DFT results

1. Ba4PtTi3O12 (space group P3m1): r²SCAN + SOC VB spin splitting 0.00 meV, magnitude of the conduction-band spin splitting 0.00 meV
2. LaYO2(CN2) (space group No. 156): r²SCAN + SOC VB spin splitting 24 meV, magnitude of the conduction-band spin splitting 39 meV